DFT results

| formula | symmetry | case | functional | remark | result | experiment |
|---|---|---|---|---|---|---|
| cubic perovskite FeKF₃ | - | O incorporated on the F sublattice, 16.7% O-doped | r²SCAN+rVV10 | doubtful: the result may have an error that comes from the set-up or the analysis | largest spin moment on one atom 3.748 μB | - |
| CuCoF₆ | C2/m | Ag incorporated on the Cu sublattice, site fraction 1/4 | r²SCAN | doubtful: the cells may be in different spin or electronic states, so their differences needn't come from the stated change | net spin moment of the cell 20 μB | - |
| AlTa₄C₃ MAX phase | - | Ru incorporated on the Ta sublattice (6-fold site), 3.12% Ru-doped | r²SCAN | - | density of states within about 0.4 eV of the Fermi level 0.304 states/eV per atom | - |
| In₆YCa | P4/mmm | - | r²SCAN | - | density of states within about 0.4 eV of the Fermi level 0.437 states/eV per atom | - |
| scheelite-type YVO4 | I41/a | - | MGGAC | - | calculated widest gap near the Fermi level 3.355 eV; calculated gap between filled and empty levels 3.355 eV | YVO4 (I41/amd): band gap 3.8 eV |
| monoclinic As₂Se₃ | - | S incorporated on the Se sublattice (site 1 of 3), site fraction 1/24 | HSE06+D3(BJ) | - | calculated widest gap near the Fermi level 1.747 eV; calculated gap between filled and empty levels 1.747 eV | undoped As2Se3 (P21/c): band gap 2.1 eV (crystalline) |
| rock-salt InAs | Fm-3m | - | LDA | - | density of states within about 0.4 eV of the Fermi level 0.543 states/eV per atom | - |
| WMo₇Ta | Imm2 | - | r²SCAN | - | formation energy -0.1 eV per atom | - |
| MnFe2Ni3 | C2/m | (100) surface, 7.4 Å film | PBEsol | - | density of states within about 0.2 eV of the Fermi level 1.424 states/eV per atom; spin polarisation near the Fermi level -19.59 %; largest spin moment on one atom 2.746 μB | - |
| Cd₆SSe₄Te | Cm | neutral missing Cd atom (site 5 of 6), vs. pure elements, 36 atoms/cell | r²SCAN+SOC | doubtful: it includes the strain energy of another functional's geometry | formation energy 3.5 eV | - |
| Sn₄Co | Ccce | (110) surface plane, film 10.9 angstroms in thickness | HSEsol | - | density of states within about 0.2 eV of the Fermi level 0.314 states/eV per atom | - |
| antiperovskite PtCr₃N | - | B incorporated on the N sublattice, site fraction 1/8 | r²SCAN | - | density of states within about 0.4 eV of the Fermi level 0.871 states/eV per atom; spin polarisation near the Fermi level 57.01 %; largest spin moment on one atom 2.086 μB | - |
| TiK₂F₅ | Immm | - | PBEsol | - | lowest optical phonon at the zone centre (negative if imaginary) 96.19 cm⁻¹ | - |
| PtBaTe | P6₃/mmc | - | r²SCAN | - | lattice constant a 4.667 Å; lattice constant c 9.288 Å; density 8.719 g/cm³; mean distance to the nearest neighbour 2.982 Å; shortest distance between two atoms 2.695 Å | - |
| W7Mo5 | Cmmm | - | r²SCAN | - | lattice constant a 6.328 Å; lattice constant b 18.93 Å; lattice constant c 3.164 Å | - |
| LaBaNO | Pmc2₁ | neutral missing N atom, calculated in a cell of 32 atoms | PBEsol | - | net spin moment of the cell 1 μB; largest spin moment on one atom 0.021 μB | - |